Formula, Case, Method, Remark, "Q − Q_self for the vacancy hop, with Ti as the self-diffusing atom (barrier difference less binding) [eV]"
Au_Ti in a-TiN, averaged over sites, r2SCAN meta-GGA, not checked against measurements; a learned potential made the glass; some hops differ from the host atom's; other atoms move most in some hops; some hops don't start from their lowest state; only 2 sites gave a value; sites were chosen for an easy hop of the host's atom, -1.34